| formula | case | method | remark | average bond length in cation layer 1 from the surface (averaged over both surfaces) [Å] | average bond length in cation layer 2 from the surface (averaged over both surfaces) [Å] | average bond length in cation layer 3 from the surface (averaged over both surfaces) [Å] |
|---|---|---|---|---|---|---|
| m-Hf0.5Zr0.5O2 (010) slab in vacuum (P21/c, 6 cation layers) | alternating Hf and Zr planes, +3% biaxial strain, clean surfaces | r²SCAN+rVV10 | not checked against measurements | 2.111 | 2.160 | 2.147 |